* CdHf(PO4)2 (C2/m): r2SCAN calculated lowest direct bandgap 4.63 eV, calculated energy gap including spin-orbit interaction 4.41 eV